When Co3Mn3Sn2 (No. 38) is calculated with r2SCAN meta-GGA, the density of states within about 0.4 eV of the Fermi energy is 0.596 states/eV per atom, the spin polarization near the Fermi level is -28.46 % and the maximum spin magnetic moment on a single atom is 3.357 μB.

We ran PBE+D3(BJ) on I6LaY (No. 146) and found that its atomic volume is 43.6 Å^3/atom.

We ran DFT (PBE) on Ni2Pt3Ru (No. 12) and found that its net magnetization is 0.32 Bohr magnetons per atom.

We ran PBE0 on an InN3ScY(11-20) slab (No. 156) (10.0 Å thick film) and found that its conduction band minimum below the vacuum level is 1.90 eV.

We ran HSEsol on As substituting for S in ZrHfS2Se2 (P-3m1) (1 in 8) and found that its calculated widest band gap in the vicinity of the Fermi level is 0.442 eV and its calculated electronic gap between occupied and empty levels is 0.000 eV.

When Bi3Cl3Pb2Sr2 (No. 8) is calculated with DFT-LDA, the calculated band gap is 0.00 eV.

When a (110) slab of gupeiite (Fe3Si) (5.9 Å thick film) is calculated with DFT (PBEsol), the net magnetization is 1.50 Bohr magnetons per atom.

We ran DFT-LDA on a sheet of orthorhombic PdS2 (Pbca) (2 layers) and found that its ionization energy is 5.44 eV.